Simulation summary

bare p(2x2) Si(100) slab with buckled Si–Si dimers, band of the skeletal bend at N bonded to two C and Si (mixed with the motion of the slab's own bonds; skeletal bend at Si bonded to N and three Si; the lower in wavenumber of 2 such; one mode per cell) at the reacting site after the step Hf(NEtMe)4 → Hf(NEtMe)3* + NEtMe*, slab model with a cell area of 1.2 nm² by rev-vdW-DF2 (remark: not checked against measurements; the product may have lower forms; less sure, as it couples to atoms that were held) → surface-normal component of the infrared intensity per cell 0.4 km/mol
hydroxylated (101) face of α-cristobalite SiO2 with 4.9 OH nm⁻² present as single silanols, band of the O-H stretch of weakly hydrogen-bonded OH bonded to Si (the higher in wavenumber of 2 such; one mode per cell) at the reacting site before the step O-Hf(C5H5)2Cl* + H2O → O-Hf(C5H5)2(OH)* + HCl (earlier: HfCp2Cl2 binds at O-H and loses Cl as HCl), slab model with a cell area of 1.6 nm² by GGA-PBEsol (remark: not checked against measurements; rough, from few k-points) → IR intensity per cell summed over both in-plane directions 320 km/mol
(0001) surface of β-Si3N4 bearing 6.0 NH2 and 6.0 NH per square nanometer, band of the antisymmetric N-H stretch of hydrogen-bonded NH2 bonded to Si (one mode per cell) at the reacting site after the step N-H* + RuCp2 → N-Ru(C5H5)* + CpH, slab model with a cell area of 1.5 nm² by HSE06-D3(BJ) (remark: not checked against measurements; the product may have lower forms) → surface-normal component of the infrared intensity per cell 26 km/mol
pristine Co(0001), band of the bend of NH bonded to C and two Co (mixed with the bend of CH bonded to two C; C-C stretch of CH bonded to two C; the 2nd highest in wavenumber of 3 such; one mode per cell) at the reacting site after the step aniline → NHPh* + H* (aniline dissociates at a bond to H), slab model with a cell area of 0.8 nm² by GGA-PBEsol (remark: not checked against measurements; the product may have lower forms) → surface-normal component of the infrared intensity per cell 2.6 km/mol